DFT results

ωB97X-D3(BJ) predicts that gaseous CH3CCl3⁻ (doublet, in loosely held pieces, anion of: 1,1,1-trichloroethane) has a lowest Cl Hirshfeld atomic charge of -0.85 e, a maximum Cl partial atomic charge (Hirshfeld) of -0.03 e, a lowest integrated spin density on a single Cl atom (Hirshfeld partitioning) of 0.00 and a max. Hirshfeld spin on any one Cl atom of 0.14.
ωB97X-D3(BJ) gives gaseous C2HCl3 (name: trichloroethylene) a lowest Cl Hirshfeld atomic charge of 0.00 e, a maximum Cl partial atomic charge (Hirshfeld) of 0.01 e, a Hirshfeld partial charge on the CH unit of 0.00 e and a net Hirshfeld charge on the carbon atom carrying no hydrogen atoms of -0.04 e.
ωB97X-D3(BJ) predicts that gaseous CH2(SiCl3)2⁺ (doublet, cation of: bis(trichlorosilyl)methane) has a lowest Cl Hirshfeld atomic charge of -0.01 e, a maximum Cl partial atomic charge (Hirshfeld) of 0.16 e, a lowest Si Hirshfeld atomic charge of 0.39 e, a maximum Si partial atomic charge (Hirshfeld) of 0.40 e, a Hirshfeld partial charge on the CH2 unit of -0.09 e and a lowest integrated spin density on a single Cl atom (Hirshfeld partitioning) of 0.00.